DFT results

Within WC, Ga1 In1 N2 in #160 is found to have a lowest zone-centre optic mode frequency (negative when imaginary) of 96.60 cm-1. Within HSE06@PBE, perovskite potassium magnesium fluoride (+3% axial strain along [110] at fixed cross-section) is found to have a calculated energy gap of 9.29 eV.